Within DFT-r2SCAN, Ru3Ag (Cmmm) is found to have a calculated band gap of 0.00 eV.

PdHgPb4 (I422) (-1% uniaxial deformation along [001]) was studied in DFT-PBE, where its calculated band gap equals 0.00 eV.